Crystal & Symmetry & Theory & Result & observed \\
\hline
Ag2CrOF4 & Cmc21 & PBE+U & length of lattice vector a 3.752 Å; cell parameter along the b axis 12.50 Å; lattice parameter c 10.40 Å & - \\
Mg$_2$Mn$_3$AlS$_8$ & R$\bar{3}$m, rhombohedral & PBEsol & mass per unit volume 3.371 g/cc; mean nearest-neighbour distance 2.346 Å; length of lattice vector a 6.964 Å; lattice parameter c 17.48 Å; average of the 4 shortest interatomic distances from the S site 2.362 Å & - \\
4H-Cu & P63/mmc & LDA & length of lattice vector a 2.489 Å; lattice parameter c 8.121 Å; mass per unit volume 9.686 g/cc; mean nearest-neighbour distance 2.487 Å; shortest Cu–X distance (X in the first shell) 2.487 Å; longest Cu–X distance (X = first-shell neighbor) 2.489 Å & Cu (Fm-3m): density 8960 kg/m³ (at STP) \\
CrReCo$_2$P$_2$ & Pmn2$_1$, orthorhombic & PBE & formation energy -0.47 eV/atom & - \\